First-principles data

rhombohedral KAl$_{3}$(SO$_{4}$)$_{2}$(OH)$_{6}$ in No. 166 / PBE, Reuss's bound, as under hydrostatic pressure / compression modulus: 43 GPa